First-principles data

Task: estimate the r2SCAN result for V_O + Cl near the interface of a-HfO<sub>2</sub> on a-InGaZn<sub>4</sub>O<sub>7</sub> (0.2 Å into the amorphous HfO2 from interface 1) (remark: one site in one model; shallow levels aren't counted).
Answer: stable charge across the gap of amorphous InGaZn4O7 1 e